Simulation summary

amorphous In-Zn mixed oxide with a molar In-to-Zn ratio of 1:1, O atom (bonded to 3 In; 2.94 Å from the defect) at an O vacancy holding one H (charge +1; as H on metal; the missing O was bonded to 2 In and 2 Zn; nearest metals Zn at 1.9 Å, In at 2.1 Å, In at 2.2 Å, Zn at 2.3 Å and Zn at 3.0 Å) by LAK on r2SCAN geometries (remark: such values missed their lab check; a learned potential made the glass) → C_Q(¹⁷O) 2.17 MHz
amorphous In-Ga oxide (In:Ga = 1:2), O atom (bonded to 3 Ga; 3.87 Å from the defect) at interstitial H (charge +1; as a hydroxyl; nearest metals Ga at 2.4 Å, Ga at 2.5 Å, In at 2.5 Å, Ga at 2.6 Å and In at 2.8 Å) by r2SCAN (remark: such values missed their lab check; a learned potential made the glass; the sign means little, as η is near 1) → C_Q(¹⁷O) -4.02 MHz, electric field gradient asymmetry parameter 0.95